Calculated properties

r2SCAN predicts that an O atom (bonded to 1 In and 3 Zn at 1.99 to 2.14 Å) in amorphous In-Zn oxide (In:Zn = 2:1) (defect-free, quenched sample 4) (remark: such values missed their lab check; a learned potential made the glass) has a quadrupole coupling C_Q of ¹⁷O of 5.49 MHz and a field-gradient asymmetry η of 0.17.